{"compound": "BaAuGe3", "space_group": "I4mm", "method": "GGA-PBEsol", "C33 [GPa]": 113.3, "C44 [GPa]": 46.68, "highest phonon frequency at q = 0 for the cell used in the calculation [cm⁻¹]": 201.9, "isotropic Poisson ratio (VRH)": 0.286, "longitudinal sound speed in the polycrystalline material [km s⁻¹]": 3.824, "transverse elastic wave velocity in the polycrystal [km s⁻¹]": 2.093}